Calculated properties

KIn(TeO3)2 [Pnma], at 300 K / r2SCAN / median v_g (heat carriers, lowest-κ direction): 1.4 km/s / median τ_ph (heat carriers, lowest-κ direction): 11 ps
Se3 Zr1 [P21/m], 600 K / r²SCAN+rVV10 / median v_g (heat carriers, lowest-κ direction): 1.5 km/s / median τ_ph (heat carriers, lowest-κ direction): 29 ps
HP-KB3O5, 600 K / r2SCAN / median v_g (heat carriers, lowest-κ direction): 1.2 km/s / median τ_ph (heat carriers, lowest-κ direction): 0.59 ps
ZnV3O7 [P-1], at 300 K / r²SCAN+U / median speed of heat-carrying phonons along the highest-κ direction: 2.2 km/s / median phonon scattering time for heat-carrying modes in the direction of best heat conduction: 3.7 ps
α-Zr2N2S, 600 K / r2SCAN / median v_g (heat carriers, lowest-κ direction): 2.4 km/s / median τ_ph (heat carriers, lowest-κ direction): 5.4 ps
orthorhombic SiS2, 300 K / r²SCAN+rVV10 / median v_g (heat carriers, lowest-κ direction): 1.4 km/s / median τ_ph (heat carriers, lowest-κ direction): 4.9 ps
wolframite-type ZnMoO4, 300 K / r2SCAN / median speed of heat-carrying phonons along the highest-κ direction: 2.4 km/s / median phonon scattering time for heat-carrying modes in the direction of best heat conduction: 2.3 ps
F6 Hg3 S2 V1 [C2/m], 300 K / r²SCAN+U+rVV10 / median v_g (heat carriers, lowest-κ direction): 0.85 km/s / median τ_ph (heat carriers, lowest-κ direction): 9.3 ps
AsO2 [Pnma], at 300 K / r²SCAN+rVV10 / median v_g (heat carriers, lowest-κ direction): 1.8 km/s / median τ_ph (heat carriers, lowest-κ direction): 12 ps
La1 N2 Pa1 Te1 [I4mm], 600 K / r2SCAN / median v_g (heat carriers, lowest-κ direction): 1.8 km/s / median τ_ph (heat carriers, lowest-κ direction): 9.1 ps
Bi2 Br1 Er1 O4 [P4/mmm], 300 K / r2SCAN / median v_g (heat carriers, lowest-κ direction): 1.2 km/s / median τ_ph (heat carriers, lowest-κ direction): 38 ps
tetragonal BiOBr [P4/nmm], 300 K / r²SCAN+rVV10 / median speed of heat-carrying phonons along the highest-κ direction: 1.7 km/s / median phonon scattering time for heat-carrying modes in the direction of best heat conduction: 11 ps
Cr1 S8 W3 [P-6m2], 600 K / r²SCAN+rVV10 / median speed of heat-carrying phonons along the highest-κ direction: 2.7 km/s / median phonon scattering time for heat-carrying modes in the direction of best heat conduction: 31 ps
ordered PtSe1.5S0.5 [P-3m1], 600 K / r²SCAN+rVV10 / median v_g (heat carriers, lowest-κ direction): 0.68 km/s / median τ_ph (heat carriers, lowest-κ direction): 28 ps
Ba2GdInSe5 [Cmc21], at 300 K / r²SCAN+rVV10 / median v_g (heat carriers, lowest-κ direction): 1.2 km/s / median τ_ph (heat carriers, lowest-κ direction): 22 ps
AgIn5S8 [P-42m], at 600 K / r²SCAN+rVV10 / median v_g (heat carriers, lowest-κ direction): 1.4 km/s / median τ_ph (heat carriers, lowest-κ direction): 25 ps
AgAsTeO6 [P-31c], at 300 K / r2SCAN / median speed of heat-carrying phonons along the highest-κ direction: 2.1 km/s / median phonon scattering time for heat-carrying modes in the direction of best heat conduction: 3.0 ps
Br6 Fe1 Ir1 [P-31c], 300 K / r²SCAN+U+rVV10 / median speed of heat-carrying phonons along the highest-κ direction: 1.3 km/s / median phonon scattering time for heat-carrying modes in the direction of best heat conduction: 15 ps
Cl1 O2 Sb1 Sr1 [Cmcm], 300 K / r2SCAN / median speed of heat-carrying phonons along the highest-κ direction: 2.4 km/s / median phonon scattering time for heat-carrying modes in the direction of best heat conduction: 7.5 ps
Al8 C7 Zr1 [R-3m], 600 K / r2SCAN / median v_g (heat carriers, lowest-κ direction): 4.7 km/s / median τ_ph (heat carriers, lowest-κ direction): 12 ps
Cu1 Hf1 Se3 Tl1 [Cmcm], 300 K / r2SCAN / median v_g (heat carriers, lowest-κ direction): 1.3 km/s / median τ_ph (heat carriers, lowest-κ direction): 21 ps
PdSeO4 [C2/c], at 300 K / r2SCAN / median v_g (heat carriers, lowest-κ direction): 1.3 km/s / median τ_ph (heat carriers, lowest-κ direction): 9.4 ps
CsTiF4 [P4/nmm], at 300 K / r²SCAN+U / median speed of heat-carrying phonons along the highest-κ direction: 2.1 km/s / median phonon scattering time for heat-carrying modes in the direction of best heat conduction: 0.46 ps
Al2 As4 Ba2 Sr1 [C2/m], 300 K / r²SCAN+rVV10 / median v_g (heat carriers, lowest-κ direction): 1.5 km/s / median τ_ph (heat carriers, lowest-κ direction): 14 ps
Cr1 O4 Sn1 [C2/m], 600 K / r²SCAN+U / median v_g (heat carriers, lowest-κ direction): 3.0 km/s / median τ_ph (heat carriers, lowest-κ direction): 4.9 ps
S3 Sb1 Y1 [P21/m], 300 K / r²SCAN+rVV10 / median speed of heat-carrying phonons along the highest-κ direction: 1.9 km/s / median phonon scattering time for heat-carrying modes in the direction of best heat conduction: 10 ps
Se1 Sn1 [P21/m], 300 K / r²SCAN+rVV10 / median speed of heat-carrying phonons along the highest-κ direction: 1.4 km/s / median phonon scattering time for heat-carrying modes in the direction of best heat conduction: 4.3 ps
HgZnS2 [P-4m2], at 300 K / r2SCAN / median speed of heat-carrying phonons along the highest-κ direction: 1.7 km/s / median phonon scattering time for heat-carrying modes in the direction of best heat conduction: 4.7 ps
CaFe2O4-type MgAl2O4, 600 K / r2SCAN / median speed of heat-carrying phonons along the highest-κ direction: 3.6 km/s / median phonon scattering time for heat-carrying modes in the direction of best heat conduction: 0.56 ps
K3ScSb2O6 [P-3m1], at 300 K / r2SCAN / median speed of heat-carrying phonons along the highest-κ direction: 2.3 km/s / median phonon scattering time for heat-carrying modes in the direction of best heat conduction: 6.9 ps
Ge1 Hf1 Te4 [Cmc21], 300 K / r²SCAN+rVV10 / median v_g (heat carriers, lowest-κ direction): 1.1 km/s / median τ_ph (heat carriers, lowest-κ direction): 89 ps
Hf1 Se1 Te1 [C2/m], 300 K / r²SCAN+rVV10 / median speed of heat-carrying phonons along the highest-κ direction: 1.6 km/s / median phonon scattering time for heat-carrying modes in the direction of best heat conduction: 20 ps